Computed values

Within HSE06 at r²SCAN's lattice, the vacancy-Be pair (V_As–Be_Ga) in CuAu-type In0.5Ga0.5As (In and Ga in alternate (001) planes (the real alloy is mostly random), charge 0, Cs symmetry, local vibrational mode: the 2nd highest of 3) is found to have a harmonic frequency calculated in the 64-atom host supercell with one k-point of 528 1/cm.